DFT results

According to r2SCAN+rVV10//rev-vdW-DF2, the reaction Ta(CH3C(CH2)(CH3)N)* → Ta* + CH3C(CH2)(CH3)N* on Al-terminated Al3Ta(110) (remark: this method puts whole depositions too far uphill) has a reaction energy (each species adsorbed separately) of 1.18 eV.
According to r2SCAN ΔSCF on r2SCAN+rVV10 geometries, a surface Si atom (bonded to H and 2 Si, and to O of the adsorbate; 0.1 Å above the adsorbate-free surface's top heavy atom) beside reacted EtCOOH (inserted into a surface Si-Si bond) on silicon (100) surface in the 2×1 reconstruction with one hydrogen atom bonded to each dimer atom (coverage = 0.85/nm2) (remark: other products may be lower) has a core-level Si 2p3/2 binding energy (from the vacuum level of the adsorbate-free surface, calibrated to one measured line) of 105.00 eV, a core-level Si 2p3/2 binding-energy shift (relative to the substrate's own line) of 1.15 eV, an initial-state part of the Si 2p3/2 shift (relative to the substrate's own line) of 0.52 eV and a final-state (screening) part of the Si 2p3/2 shift (relative to the substrate's own line) of 0.63 eV.
At the r2SCAN+rVV10 level, the reaction [C7H5O]* + HfCp(NMe2)3 → NMe2* + [C7H5O]Hf(C5H5)(NMe2)2* (HfCp(NMe2)3 = (cyclopentadienyl)tris(dimethylamido)hafnium) at a full inhibitor layer of benzaldehyde (bound by benzaldehyde → C7H5O* + ½ H2; 2.0 per nm²) on bare W(110) (1.48 nm² cell) shows a reacting Hf-O distance at the transition state of 2.41 Å, a reacting Hf-N distance at the transition state of 2.41 Å and a reacting N-W distance at the transition state of 2.71 Å.
At the CCSD(T)//ωB97X-D3(BJ) level, gaseous InH2Et (name: ethyldihydridoindium) (remark: not checked against measurements) shows a vertical ionization energy of 9.30 eV, an adiabatic ionization energy of 8.27 eV, a vertical electron affinity of 0.15 eV, an adiabatic electron affinity of 0.47 eV and an anion vertical detachment energy of 1.10 eV.
According to r2SCAN-D4/SMD//B3LYP-D4, the aqueous cleavage of the Si-C bond of SiF3-CH2SiH3 (a cluster model of SiC or SiCO) by HF (3 further explicit waters, etchant at 1 mol/L, associative path) (remark: this method missed its lab check; the change with temperature is unreliable) has a log10 of the Eyring rate per bond in s⁻¹ (80 °C, 1 mol/L of etchant) of -7.2.
According to LAK + Landauer transport, Ag at the Σ5 (210)[001] symmetric tilt grain boundary in fcc Cu (substituting for Cu, 7.0 solute atoms per nm²) (remark: the same calculation in r2SCAN missed its lab check on pure metals' clean boundaries) has a specific resistance added to the clean boundary's of 0.117 fΩ m², a specific resistance of 0.263 fΩ m², a mean electron reflection probability of 23.3 % and a Landauer conductance per area of 0.8854 ×10¹⁵ S/m².
According to r2SCAN+rVV10, one Ne atom in non-crystalline Al2O3 (transition state at the bottleneck of one cell, ring of 5 Al and 5 O atoms, centered 1.81 Å from the nearest atom of the unperturbed glass, shortest Ne–Al distance 2.17 Å) (remark: a learned potential made the glass; bonds of the glass change) has a harmonic wavenumber of the guest with the glass held still (highest mode) of 450 cm-1 and a harmonic wavenumber of the guest with the glass held still (2nd highest mode) of 350 cm-1.
According to transition-state theory on ωB97M-V//r2SCAN+rVV10, the reaction [C2H3O2]* + TiCl4 → Cl* + [C2H3O2]TiCl3 at a full inhibitor layer of acetic acid (bound by AcOH + OH* → C2H3O2* + H2O; 3.4 per nm²) on a-SiO2 (4.1 OH/nm²) (supercell area 1.45 nm², p_gas = 10 Pa) (remark: not checked against measurements; an unconfirmed saddle; one patch of a glass that a learned potential made; the separated products may be too high; the slab has a lower form; with estimated vibrations) has a log10 of the net rate per site in s⁻¹, ignoring competing reactions (150 °C) of -6.3, a log10 of the net rate per site in s⁻¹, ignoring competing reactions (250 °C) of -5.2 and a log10 of the net rate per site in s⁻¹, ignoring competing reactions (350 °C) of -4.4.
At the r2SCAN+rVV10 level, the (10-10)-plane 180° domain wall of wz-Al0.833Mg0.083Si0.083N (zigzag IDB* wall, 1 random configuration, cell size 216 sites) shows a lattice constant a (of a single domain) of 3.109 Å and a lattice constant c (of a single domain) of 4.982 Å.
According to r2SCAN, In-doped 4H-SiC (P6₃mc, 3.0×10²¹ cm⁻³, 6.25% of Si sites substituted) (periodic array of neutral dopants, site beside 4 C (hexagonal), at the undoped r2SCAN lattice, site symmetry 3m) (remark: not checked against measurements; another form is close in energy, and other methods may prefer it) has a mean nearest-neighbor distance of In of 2.099 Å, a shortest nearest-neighbor distance of In of 2.090 Å, a longest nearest-neighbor distance of In of 2.102 Å, a displacement of In from the lattice site of 0.04 Å, a mean nearest-neighbor distance of the replaced atom in the undoped host of 1.888 Å and a mean linear lattice strain if the cell were freed of 1.066 %.
At the r2SCAN-D4//ωB97X-D3(BJ) level, the gas-phase ligand exchange MoH2Cp2 + SiH2I2 → MoHCp2I + SiH3I (remark: not checked against measurements) shows a reaction enthalpy at 298 K of -5.4 kJ/mol.
At the transition-state theory on optB88-vdW//r2SCAN+rVV10 level, tetrakis(dimethylamido)hafnium adsorbed on a full inhibitor layer of ethanol (bound by EtOH + OH* → C2H5O* + H2O; 3.4 per nm²) on native oxide of molybdenum, modeled as amorphous MoO3 with 4.1 OH per nm² (supercell area 1.46 nm², p_gas = 10 Pa) (remark: not checked against measurements; its electronic state is in doubt; one patch of a glass that a learned potential made; with estimated vibrations) shows a log10 of the equilibrium fractional coverage by the intact molecule, ignoring reactions (250 °C) of -0.1.
According to rev-vdW-DF2, a substitutional Zn atom in the top layer of Mo(111) has a height of Zn above the clean surface's top atoms of 0.16 Å, a displacement of Zn from the lattice site of 0.16 Å, a distance from Zn to the nearest Mo of 2.63 Å, a Bader charge of Zn of -0.15 e and a largest displacement of a host atom of 0.07 Å.
At the r2SCAN + Landauer transport level, the (413) twin boundary in C11b MoSi2 (remark: this method missed its lab check on pure metals' clean boundaries; sensitive to the cell, as the crystal has few channels; may not be converged) shows a specific resistance of 32.0 fΩ m², a mean electron reflection probability of 79.6 % and a Landauer conductance per area of 0.02489 ×10¹⁵ S/m².
At the CCSD(T)//ωB97X-D3(BJ) level, gaseous Al(nPr)Cl2 (name: dichloro(propyl)aluminium) shows a vertical ionization energy of 10.47 eV and an adiabatic ionization energy of 9.42 eV.
At the B2GP-PLYP-D3(BJ)//ωB97X-D3(BJ) level, the ionizing electron–SnH(OH)3 collision in the gas phase that yields the SnH(OH)2 cation, a neutral OH fragment and 2 free electrons (remark: not checked against measurements) shows a thermochemical threshold energy at 0 K of 11.52 eV.